Compound	Symmetry	Method	Result
NaK2Cs3I6	C2/m, #12	r2SCAN+rVV10	energy above the convex hull 40 meV atom⁻¹; atomisation energy per atom 2.84 eV/atom; ρ_calc 3.69 g/cm^3; formation energy per atom including spin-orbit coupling -1.658 eV/atom
C13H17ClN2O	P-1, #2	r2SCAN+rVV10	electron effective mass at 24° from [11−1] 2.9 m_0; electron effective mass at 6° from [011] 3.9 m_0; effective electron mass at 18° to the a direction 15 m_0
Al3Ag7Ca2	P2/m, #10	r²SCAN	average Bader volume per Ca atom 14.8 Å3; average Bader volume per Ag atom 23.2 Å3; average Bader volume per Al atom 15.2 Å3
Pt2Au13	P-1	r²SCAN	DOS(E_F) (with SOC) 0.30 per eV per atom
YRuRhP2	I-4m2	r²SCAN	average Bader volume per Y atom 14.1 Å3; average Bader volume per Ru atom 16.0 Å3; average Bader volume per Rh atom 16.0 Å3; average Bader volume per P atom 15.4 Å3
VHfB3	Cmcm, #63	r²SCAN	DOS(E_F) (with SOC) 0.18 per eV per atom; E_coh (SOC) 6.77 eV/atom
Al6Ag5Y3	Immm, #71	r²SCAN	enthalpy of formation -0.4 eV/atom
IrZr2CaO8	Cmmm, #65	r²SCAN	second-order elastic constant C11 389 GPa; second-order elastic constant C12 31.0 GPa; second-order elastic constant C13 148 GPa; second-order elastic constant C22 353 GPa; second-order elastic constant C23 109 GPa; second-order elastic constant C33 363 GPa
ZrHgTl2Cl6	R3, #146	r2SCAN+rVV10	volume 33 A^3/atom
HfV5Ga6	Cmmm	r²SCAN	net spin moment 0.0 μB per atom
Co5Fe	P-3m1, #164	r²SCAN	volume 11 A^3/atom
Pd2YCaSi4	Amm2, #38	r²SCAN	nearest-neighbour bond length d(Pd–Si) 2.38 Å; nearest-neighbour Si–Si distance 2.38 Å; nearest-neighbour bond length d(Y–Si) 3.09 Å; nearest-neighbour bond length d(Ca–Si) 3.10 Å
Sr2LuPaO6	P21/c	HSE06	computed min. direct gap 5.45 eV; computed energy gap including spin-orbit interaction 5.12 eV; computed direct gap E_g,dir with spin-orbit coupling included 5.20 eV
VCrMn2	Fm-3m	r²SCAN	3d-projected electron count per V site in the occupied bands 4.0; E_F-referenced center of mass of the occupied V 3d partial DOS -1.92 eV; 3d-projected electron count per Cr site in the occupied bands 5.0; E_F-referenced center of mass of the occupied Cr 3d partial DOS -2.75 eV; 3d-projected electron count per Mn site in the occupied bands 5.6; E_F-referenced center of mass of the occupied Mn 3d partial DOS -3.07 eV
Ti2Fe3Al	P63/mmc	r²SCAN	μ_0M_s 0.51 T; spin polarisation at the Fermi level 24 %
AgPd5	Pmmn, #59	r²SCAN	average Bader volume per Pd atom 15.4 Å3; average Bader volume per Ag atom 14.8 Å3
InAu4Mg2La	R-3m, #166	r²SCAN	computed band gap E_g 0.0 eV
SrZnAs2	I4/mmm	r²SCAN	Im ε_inter at ħω = 0.5 eV 6.1; Im ε_inter at ħω = 0.75 eV 13; Im ε_inter at ħω = 1 eV 4.6; Im ε_inter at ħω = 1.25 eV 2.5; Im ε_inter at ħω = 1.5 eV 2.0; Im ε_inter at ħω = 2 eV 1.6
CsNaCoBr4	P21/m	r2SCAN+U+rVV10 shifted to the HSE06 gap	long-wavelength refractive index 1.73; electronic contribution to the dielectric constant 3.01; n(589 nm) 1.77; static electronic birefringence 0.016; birefringence value (Δn) at λ = 589 nm 0.016; V_d 31
RhRu5Ta6	C2/m, #12	r²SCAN	⟨q_Bader⟩(Ta) 1.16 e; ⟨q_Bader⟩(Ru) -1.16 e; ⟨q_Bader⟩(Rh) -1.19 e
PtNiCo	I4mm, #107	r²SCAN	Fermi-level DOS projected onto Co 3d orbitals (per eV per Co atom) 0.89; Fermi-level DOS projected onto Ni 3d orbitals (per eV per Ni atom) 0.69; Fermi-level DOS projected onto Pt 5d orbitals (per eV per Pt atom) 0.38
MgFr2F4	I4/mmm, #139	r²SCAN	DOS effective mass m_d* of the conduction band 0.38 m_0; N_c at 300 K 5.8e+18 per cm³; energy separation to the next conduction band 0.99 eV; hole eff. mass 2.9 m_0; m*_DOS,h 9.8 m_0; VB effective density of states at 300 K 7.7e+20 per cm³
Na2HgC2O6	R-3, #148	r²SCAN	DOS effective mass m_d* of the conduction band 0.73 m_0; N_c at 300 K 1.6e+19 per cm³; energy separation to the next conduction band 2.94 eV; hole eff. mass 4.1 m_0; m*_DOS,h 9.9 m_0; VB effective density of states at 300 K 7.9e+20 per cm³
AlGa2La	Ama2, #40	r²SCAN	⟨q_Bader⟩(La) 1.36 e; ⟨q_Bader⟩(Ga) -0.70 e; ⟨q_Bader⟩(Al) 0.03 e